Computed values

Mg3Ag4Al [I4/mmm] / r2SCAN meta-GGA / N(E) within ~0.2 eV of E_F 0.213 states/eV per atom
Sn2In3Ni4Sb [P3m1], (0001) plane strained biaxially by -3.6% / r2SCAN meta-GGA / perpendicular strain ε_⊥ along the (0001) normal 4.182 %
B7P4Sb3 [R3m] / r2SCAN meta-GGA (remark: doubtful: the gap is so narrow that the bands may be inverted) / hole eff. mass (directional harmonic avg.) 0.302 m_e
PdPt3S8 [R-3m] / BEEF-vdW / volume 21.9 Å³ per atom